Calculated properties

r²SCAN run on tetragonal Al5 Co1 Zr1 in #123 finished: calculated E_g = 0.0 eV
GGA-PBEsol run on orthorhombic Br1 H4 I1 Li2 O2 in #25, +1% uniaxial deformation along [001] finished: calculated E_g = 3.8 eV
HSE run on orthorhombic Ga1 Mg2 Si1 in #38 finished: calculated E_g = 0.0 eV
GW (G0W0@HSE06) run on tetragonal Br1 Cl4 Cs2 I1 S1 in #107 finished: calculated E_g = 3.5 eV
DD-RSH-CAM run on TiSi3C4 in P3m1, at 2.5 GPa finished: calculated E_g = 1.7 eV
HSE run on monoclinic ordered In0.5Al0.5Te in #9 finished: calculated E_g = 0.5 eV
HSE run on monoclinic Pb1 S1 Sn1 Te1 in #10 finished: calculated E_g = 0.2 eV
r²SCAN run on rhombohedral Al2 As6 Ga5 N1 in #160 finished: calculated E_g = 0.0 eV
HSE12s run on tetragonal Mn1 Ti2 V2 in #139 finished: calculated E_g = 0.0 eV
DFT-LDA run on rhombohedral Au3 Bi2 Cs1 Rb2 in #166 finished: calculated E_g = 0.7 eV
HSE run on cubic Mg1 Rh1 Ru1 Ti1 in #216 finished: calculated E_g = 0.0 eV
HSE run on orthorhombic Al3 In1 P3 Sb1 in #25, (001) biaxial strain, ε_∥ = +3%, ε_⊥ = 0 finished: calculated E_g = 1.6 eV
HSE run on triclinic Cu4 S2 Se1 Sn2 Te3 in #1 finished: calculated E_g = 0.5 eV
SCAN run on tetragonal As1 Cs1 Mg4 P2 in #123 finished: calculated E_g = 1.6 eV
HISS run on rhombohedral Al3 Zn2 in #166 finished: calculated E_g = 0.0 eV
HSE run on tetragonal Al2 Ba1 Cd2 in #139 finished: calculated E_g = 0.0 eV